tetragonal Li2GaF5 [P4/mmm]
functional: hybrid DFT (HSE06)
formation energy per atom: -2.62 eV/atom

trigonal Cr6S [P-31m]
functional: DFT (PBEsol)
formation energy per atom: 0.30 eV/atom

defect stannite ZnIn2Se4
functional: DFT (LDA)
remark: doubtful: it includes the strain energy of another functional's geometry
formation energy per atom: -0.54 eV/atom

trigonal TaVN2 [P321]
functional: SG4
formation energy per atom: -1.19 eV/atom

RbInF2Cl2 [P4/mmm]
functional: PBEsol+D3(BJ)
formation energy per atom: -2.13 eV/atom

Cs2Te5 [C2/m]
functional: WC
remark: doubtful: it includes the strain energy of another functional's geometry
formation energy per atom: -0.61 eV/atom

cubic BaRaZrSnO6 [F-43m]
functional: LAK
formation energy per atom: -3.09 eV/atom

monoclinic BaLaTeS [C2/m]
functional: DFT (r2SCAN)
formation energy per atom: -2.13 eV/atom